{"formula": "the aqueous cleavage of the Si-Sb bond of SiH2(OH)-SbH2 (a cluster model of antimony-doped silicon) by F⁻ with NH4⁺", "case": "3 further explicit waters, etchant at 1 mol/L, its parts already together, associative path", "xc": "ωB97M-V/SMD//B3LYP-D4", "remark": "this method missed its lab check", "electronic energy ΔE of the prereaction complex referenced to the free reactants [kJ/mol]": -43.2, "ΔE_elec of the first intermediate (adduct) vs. separated reactants [kJ/mol]": -46.4, "ΔE(TS2, Si–Sb cleavage) relative to separated reactants [kJ/mol]": -44.9, "electronic energy of the bond-cleaved second intermediate (new substituent at the center) measured from the reactants at infinite separation [kJ/mol]": -48.0, "E_elec(TS3, H transfer) − ΣE_elec(isolated reactants) [kJ/mol]": -22.8, "electronic energy of the product complex relative to the isolated reactants [kJ/mol]": -91.9}
{"formula": "the aqueous cleavage of the Ga-O bond of Ga(OH)2(H2O)-OGa(OH)2(H2O) (a cluster model of Ga2O3) by H2SO4", "case": "3 further explicit waters, etchant at 1 mol/L, its parts already together, a path on which the metal first binds the new group", "xc": "ωB97M-V/SMD//B3LYP-D4", "remark": "this method missed its lab check; includes the metal's uptake of water; the metal may hold too few waters; forms with a further bridge, which can be much lower, were left out", "electronic energy ΔE of the prereaction complex referenced to the free reactants [kJ/mol]": -155.5, "electronic energy of TS1 (Ga–O bond formation) relative to the isolated reactants [kJ/mol]": -141.1, "electronic energy of the uncleaved intermediate with a new non-water group attached to the metal, relative to the sum of the isolated reactant energies [kJ/mol]": -178.1, "electronic energy of TS2 (Ga-O bond cleavage and H transfer) relative to the separated reactants [kJ/mol]": -117.5, "electronic energy of the product complex relative to the isolated reactants [kJ/mol]": -160.4}
{"formula": "the aqueous cleavage of the Si-O bond of Si(OSiH3)(OH)2-OH (a cluster model of SiO2) by acid hydrolysis with H3O⁺", "case": "3 further explicit waters, etchant at 1 mol/L, associative path", "xc": "ωB97M-V/SMD//B3LYP-D4", "remark": "this method missed its lab check; probably too high, as the hydronium must stay beside the bond", "electronic energy ΔE of the prereaction complex referenced to the free reactants [kJ/mol]": -40.0, "Eel(TS1) − Eel(separated reactants) for Si–O bond formation with H transfer [kJ/mol]": 4.7, "ΔEel(separated reactants → intermediate adduct) [kJ/mol]": -4.9, "electronic energy of TS2 (Si-O bond cleavage and H transfer) relative to the separated reactants [kJ/mol]": 4.3, "electronic energy of the product complex relative to the isolated reactants [kJ/mol]": -40.0}
{"formula": "aqueous-phase H3PO4 attack cleaving the B–O linkage of a B(OH)2-OSi(OH)3 cluster representing borosilicate glass", "case": "6 further explicit waters, etchant at 1 mol/L, associative path", "xc": "ωB97M-V/SMD//B3LYP-D4", "remark": "this method missed its lab check", "electronic energy ΔE of the prereaction complex referenced to the free reactants [kJ/mol]": -64.2, "Eel(TS1) − Eel(separated reactants) for B–O bond formation with H transfer [kJ/mol]": -46.2, "ΔEel(separated reactants → intermediate adduct) [kJ/mol]": -54.0, "electronic energy of TS2 (B-O bond cleavage and H transfer) relative to the separated reactants [kJ/mol]": -20.8, "electronic energy of the product complex relative to the isolated reactants [kJ/mol]": -44.0}